First-principles data

HSE06-D3(BJ)//r2SCAN+rVV10 predicts that the ligand transfer F* + HBr → Br* + HF, which hands Br to a top Ga atom (originally bonded to 3 F and 2 O) on fluorinated β-Ga$_2$O$_3$ (010) surface with an F coverage of 11.6 nm⁻² (1.37 nm² cell) (remark: not checked against measurements; the surface is metastable, as it has a lower form) has an energy of adsorption before the reaction step (negative if bound) of -0.67 eV, a reaction energy from the separated reactants to the separated products of -0.79 eV, a ΔE from separated reactants to adsorbed products, prior to desorption of -1.68 eV and an E$_{des}$(product) of 0.89 eV.
scalar-relativistic CCSD(T) predicts that the B–Se pair (neutral atoms, isolated) (lowest electronic state found, relative to the separate atoms) (remark: not checked against measurements) has an interatomic potential at 0.35 Å of 1018.3 eV, an interatomic potential at 0.4 Å of 727.5 eV, an interatomic potential at 0.45 Å of 522.4 eV, an interatomic potential at 0.5 Å of 381.2 eV, an interatomic potential at 0.6 Å of 215.2 eV and an interatomic potential at 0.7 Å of 130.2 eV.
ωB97M-V/SMD//B3LYP-D4 predicts that the aqueous cleavage of the Si-Si bond of Si(OH)3-SiH3 (a cluster model of silicon) by HO2⁻ (keeping its O-O bond) (3 further explicit waters, etchant at 1 mol/L, associative path) (remark: this method missed its lab check) has a ΔE$_{elec}$ of the reactant complex vs. separated reactants of -79.5 kJ/mol, a TS1 electronic energy relative to the free reactants (Si-O bond forms) of -49.4 kJ/mol, a relative electronic energy of the first intermediate (adduct, separated reactants = 0) of -73.7 kJ/mol, an electronic energy of TS2 (Si–Si bond cleavage) relative to separated reactants of -34.1 kJ/mol, a relative electronic energy of the second intermediate (bond cleaved, new group at the center, separated reactants set to zero) of -63.3 kJ/mol and an electronic energy of the hydrogen-transfer transition state (TS3) referenced to the infinitely separated reactants of -45.0 kJ/mol.
transition-state theory on RPBE//r2SCAN+rVV10 predicts that the reaction O-Hf(NEtMe)2(OH)* + H2O → O-Hf(NEtMe)(OH)2* + HNEtMe (co-reactant's ligand exchange; following O-H* + Hf(NEtMe)4 → O-Hf(NEtMe)3* + HNEtMe and then O-Hf(NEtMe)3* + H2O → O-Hf(NEtMe)2(OH)* + HNEtMe; the grafted Hf is bonded to one O and one OH of the surface) on α-cristobalite SiO2(101) with 4.9 single silanols per nm² (1.63 nm² cell) (remark: r2SCAN+rVV10 missed its lab check on barriers; a lower path may exist) has a common logarithm of the barrier-crossing frequency per free site, in s⁻¹, from the gas at 1 Torr and 100 °C of -2.6, a common logarithm of the barrier-crossing frequency per free site, in s⁻¹, from the gas at 1 Torr and 200 °C of -1.8, a common logarithm of the barrier-crossing frequency per free site, in s⁻¹, from the gas at 1 Torr and 300 °C of -1.2, a common logarithm of the barrier-crossing frequency per free site, in s⁻¹, from the gas at 1 Torr and 400 °C of -0.8, a log10 of the rate constant in s⁻¹ from the adsorbed state at 100 °C of 3.3 and a log10 of the rate constant in s⁻¹ from the adsorbed state at 200 °C of 5.2.
RPBE//rev-vdW-DF2 predicts that CHNH$_2$* decomposition to CNH$_2$* + H* on the Si termination of C49-TiSi$_2$(021) in the a < c < b cell setting has an E$_{TS}$ − E$_{IS}$, with the adsorbed reactant as initial state of 0.95 eV.
ωB97M-V/SMD//B3LYP-D4 gives the reaction of Ti(OH)$_3$(OHf(OH)$_3$) with H$_2$O in water to yield Hf(OH)$_4$ and Ti(OH)$_4$ (undissociated molecules at 1 mol/L in pure water, no explicit solvent) (remark: checked against only a few measurements) a Gibbs free energy change for the reaction at 25 °C of 13.5 kJ/mol and an electronic reaction energy ΔE of 45.4 kJ/mol.
DD-RSH-CAM predicts that N on the Se site in 2H-MoSe$_2$ has a nearest-neighbor N-Mo distance (charge state -1) of 1.99 Å and a Δr(N) from the lattice site, q = -1 of 0.69 Å.
HSE06 gives K on the C site in 3C-CSi (F-43m) (charge +3) (remark: from a small supercell, whose images affect the defect strongly) an interatomic separation r(K-Si) for the 4 Si atoms closest to K of 2.59 Å and a k$_{stretch}$(K–Si) for the 4 nearest Si atoms of 5.6 eV/Å².
r2SCAN predicts that interstitial W in amorphous Ru$_{80}$P$_{20}$ (relaxed from the largest voids, mean over sites) (remark: not checked against measurements; a learned potential made the glass; some hops don't start from their lowest state) has a saddle-point solution energy of the lowest-barrier hop vs. bulk W of 2.06 eV.
LAK on r2SCAN geometries gives an O atom (neighbours Ga at 1.86 Å (which has 4 O), In at 2.08 Å (3 O), In at 2.10 Å (4 O); 3.23 Å from the defect) at an O vacancy holding one H (charge 0; as H on metal; the missing O was bonded to 3 In; nearest metals In at 2.1 Å, In at 2.1 Å, In at 3.1 Å, In at 3.7 Å and Ga at 3.7 Å) in amorphous InGaZnO_x (In/Ga/Zn molar ratio 10/1/1) (remark: a learned potential made the glass; it may ionize in a larger cell; this form is never the stable one in HSE06) a site-projected s spin magnetisation (PAW sphere) of 0.008 electrons and an α minus β p-electron population in the atom's PAW sphere of 0.038 electrons.
r2SCAN+rVV10 predicts that O-deficient, Al-doped monoclinic HfO$_2$ (P21/c), 6.25% of cation sites holding Al and 1.56% of O sites empty for charge neutrality (clamped to the polar phase's (001) plane at 0% biaxial strain, in its own lowest orientation, one quasi-random Hf30Al2O63 cell) has an average Born effective charge of Al of 3.32 e, an average Born effective charge of Hf of 5.08 e and an average Born effective charge of O of -2.52 e.
PBEsol on rescaled r2SCAN geometries gives P at an interstitial site in W (Im-3m) (most stable site, P next to 6 W, P taken from P2 gas) (remark: not checked against measurements) a solution energy E$_{sol}$ excluding zero-point energy of 4.43 eV and a solution energy with zero-point vibrational energy (ZPVE) evaluated at the r2SCAN level of 4.49 eV.
transition-state theory on r2SCAN+rVV10 predicts that RuO4 adsorbed on bare copper(111) (0.88 nm² cell) has an E$_a$(molecular desorption, 250 °C) in the Arrhenius rate law of 3.55 eV, a log10(ν$_{des}$ / s⁻¹) for desorption of the intact molecule at 250 °C of 16.9, a log10(k$_{des}$/s⁻¹) for molecular desorption at 150 °C of -25.5, a log10(k$_{des}$/s⁻¹) for molecular desorption at 250 °C of -17.4, a log10(k$_{des}$/s⁻¹) for molecular desorption at 350 °C of -11.9 and a log10(k$_{des}$/s⁻¹) for molecular desorption at 450 °C of -8.0.
r2SCAN-D4//ωB97X-D3(BJ) gives the gas-phase dissociative electron attachment e⁻ + tBuOH → OtBu⁻ + H (parent molecule: tert-butanol) (remark: not checked against measurements) a thermochemical onset at 0 K of 2.54 eV.
r2SCAN gives a vacancy of Si in ZrSiO4 (I41/amd) (charge -4) (remark: such values missed their lab check, which had only other elements) a Zr 3d ΔBE (initial state, defective minus perfect crystal, 2-atom average at 2.7 Å from the defect center) of -1.88 eV and a Zr 3d ΔBE (initial state, defective minus perfect crystal, 4-atom average at 3.5 Å from the defect center) of -1.85 eV.
transition-state theory on HSE06-D3(BJ)//r2SCAN+rVV10 gives the reaction C3H7Cl2Si* + H2 → C3H8Cl2Si + H* at a full inhibitor layer of trichloro(propyl)silane (bound by Si(nPr)Cl3 + H* → SiC3H7Cl2* + HCl; 2.7 per nm²) on amorphous Al2O3 with 7.2 OH per nm² (1.11 nm² cell, gas at 10 Pa) (remark: r2SCAN+rVV10 missed its lab check on layers' densities and losses; a higher saddle may lie on the way; one patch of a glass that a learned potential made; other bonds change too; the loss may only thin the layer; the slab has a lower form) a log10 of the site-normalized net reaction rate in s⁻¹ at 150 °C, with competing channels neglected of -21.2, a log10 of the site-normalized net reaction rate in s⁻¹ at 250 °C, with competing channels neglected of -16.7, a log10 of the site-normalized net reaction rate in s⁻¹ at 350 °C, with competing channels neglected of -13.6 and a log10 of the site-normalized net reaction rate in s⁻¹ at 450 °C, with competing channels neglected of -11.4.
transition-state theory on HSE06-D3(BJ)//r2SCAN+rVV10 gives H2 adsorbed on a full inhibitor layer of butanethiol (bound by BuSH + OH* → C4H9S* + H2O; 3.1 per nm²) on amorphous Ta$_2$O$_5$ film surface with an areal OH density of 4.7/nm² (1.27 nm² cell, gas at 10 Pa) (remark: r2SCAN+rVV10 missed its lab check on layers' densities and losses; one patch of a glass that a learned potential made; the slab has a lower form) a log10 of the fractional coverage of physisorbed or chemisorbed intact molecules in equilibrium with the gas at 250 °C, not counting reactions of -8.7.
r2SCAN-D4//ωB97X-D3(BJ) predicts that the gas-phase dissociative electron attachment e⁻ + Se(OH)(OMe) → Se(OH) + OCH3⁻ (remark: not checked against measurements) has a thermochemical onset at 0 K of 0.87 eV.
B2GP-PLYP-D3(BJ)//ωB97X-D3(BJ) predicts that the gas-phase ion-pair formation e⁻ + NiCl2(NH3) → NiCl2⁻ + NH3⁺ + e⁻ (remark: not checked against measurements) has a thermochemical onset at 0 K of 7.85 eV.
RPBE on r2SCAN geometries gives the recoil ejection of N from the surface of uncovered GaN(10-10) substrate (kick 25° from the outward normal at a random open azimuth to the N atom, which has 3 N-Ga bonds to the surface and is outermost, 0.99 nm² cell at 0 K) (remark: not checked against measurements) an energy to remove a neutral N atom to infinity without relaxation of 6.42 eV.
rev-vdW-DF2 predicts that the reaction RuCp2* + H* → Ru(Cp)* + CpH* on Ru(10-15) (remark: this method missed its lab check; only an estimate, as no saddle converged) has a barrier height from the separately adsorbed reactants of 1.44 eV.
TASK on r2SCAN geometries predicts that Si:As (Fd-3m, [As] = 9.2×10²⁰ cm⁻³, 1.85% of Si sites) (periodic array of neutral dopants, at the undoped r2SCAN lattice, no spin-orbit coupling) (remark: not checked against measurements) has a doped-to-undoped band velocity ratio at the Fermi surface, corrected for supercell band folding of 0.97, a Bloch spectral weight of the unfolded band at the Fermi level E$_F$ of 94 %, a site-projected band weight on As (Fermi surface) of 5.0 % and a projected weight of the undoped band on the atom to be replaced, at the Fermi surface of 1.9 %.
r2SCAN predicts that V_O + 2H near the interface of a-Al$_2$O$_3$ on bixbyite In$_2$O$_3$(001) (1.2 Å into the amorphous Al2O3 from interface 1) (remark: one site in one model; a lower structure may be missing; the passivant doesn't stay bonded at the defect; includes a wider rearrangement of the stack; its depth differs with its charge; not checked against measurements) has a passivation energy (negative if exothermic) referenced to molecular H$_2$, for E$_F$ at mid-gap in bixbyite In$_2$O$_3$ of -2.43 eV.
RPBE on rescaled rev-vdW-DF2 geometries predicts that Si_Al in RuAl(100) (Al-terminated, top-plane site) (remark: the same calculation in rev-vdW-DF2 missed its lab check on pure metals) has a substitution energy of Si for Al relative to bulk Si and bulk Al of 0.05 eV and an E$_{segr}$ from a like site at 5.8 Å depth to this site (negative if exothermic) of 0.41 eV.
r2SCAN gives interstitial H near the interface of SiO2 on GaN(1-100) (5.7 Å into the GaN from interface 1, bonded to 1 Ga + 1 N at charge +1, bonded to 3 Ga at charge -1) (remark: one site in one model; the H stays a proton, with its electrons on the stack's own atoms; the same calculation in HSE06 missed its lab check) an effective correlation energy U for defect charge q = 0 of -1.04 eV.
rev-vdW-DF2 predicts that the reaction Rh(acac)(CO)2* + H* → Rh(CO)2* + Hacac* on Rh(111) precovered with 5.1 H per nm² (1.57 nm² cell, Hacac: acetylacetone (enol), acac: acetylacetonate) (remark: the barrier may be too low, as DFT didn't follow the whole path; DFT didn't follow the whole path) has a breaking Rh-O bond distance at the TS of 3.19 Å, a forming O-H bond distance at the TS of 0.98 Å, an imaginary frequency of the transition state (magnitude, rigid slab) of 41 cm⁻¹, a net QTAIM charge on the adsorbate in the transition state of -0.50 e and a zero-point energy contribution to the forward activation barrier of 0.08 eV.
RPBE//rev-vdW-DF2 gives adsorbed Br atom on Br-precovered Mo(110), precoverage 3.6 × 10¹⁴ cm⁻² (1.12 nm² cell) (remark: the same calculation in rev-vdW-DF2 missed its lab check on clean surfaces) an adsorption energy (negative values indicate binding) of -3.18 eV and a weakening of adsorption relative to the clean surface (positive if weaker) of 0.27 eV.
r2SCAN-D4//ωB97X-D3(BJ) predicts that gaseous SiPhCl3 (name: trichloro(phenyl)silane) (remark: not checked against measurements) has an IE_v of 9.38 eV, an adiabatic ionization energy (AIE) of 9.12 eV, an adiabatic electron affinity of 0.56 eV and a vertical detachment energy of the anion of 2.58 eV.
LAK with a full core hole on r2SCAN geometries gives an O atom (neighbours Ga at 1.86 Å (which has 4 O), Ga at 1.90 Å (4 O), Ga at 2.00 Å (5 O)) in amorphous-phase InGaZnO$_4$ (defect-free, quenched sample 4, 1 eV broadening, energy scale calibrated to ZnO's measured peak) (remark: such values missed their lab check; a learned potential made the glass) an oxygen K-edge XAS onset (0.25 Mb cross-section threshold) of 532.65 eV, an O K-edge absorption centroid position in the 528–548 eV window of 538.89 eV, an O K-edge XAS peak position (1st of 2 peaks) of 535.3 eV and an O K-edge absorption peak energy (2nd of 2 peaks) of 537.3 eV.
a collision-limit estimate on ωB97M-V//PBE0-D3(BJ) predicts that the gas-phase reaction Ti(NEtMe)4 → Ti(NEtMe)3 + NEtMe (remark: not checked against measurements) has an upper-bound log10 k(p→∞) at 200 °C, with k in s⁻¹ of -14.1, an upper-bound log10 k(p→∞) at 300 °C, with k in s⁻¹ of -8.1 and an upper-bound log10 k(p→∞) at 400 °C, with k in s⁻¹ of -3.8.
RPBE on r2SCAN geometries gives the coherent (111) twin boundary with cations at the boundary plane in zirconium carbide ZrC (Fm-3m) (remark: not checked against measurements) a fault energy per unit area of 694 mJ/m².
LDA on r2SCAN+rVV10 geometries predicts that an unsupported ultrathin film of rutile-phase TiO$_2$ (P42/mnm) consisting of 4 cation planes parallel to (110) (2×1 cell, with 4 HF taken up on each face per 38 Å² cell) (remark: not checked against measurements; some molecules are loosely bound and turn easily; sensitive to the arrangement of H) has an absolute difference in E$_{vac}$ between the top and bottom surfaces of 0.00 eV.